Simulation summary

1. (001) CoPdSi₂ surface (P2₁, monoclinic), 13.8 Å slab: DFT-PBE work function 4.83 eV